ZrB2 (zirconium boride) (P6/mmm, #191), migration of the Be interstitial by optB86b-vdW on r2SCAN geometries (remark: not checked against measurements; may not be converged with the cell's size) → solution energy at the highest saddle point, relative to bulk Be 7.02 eV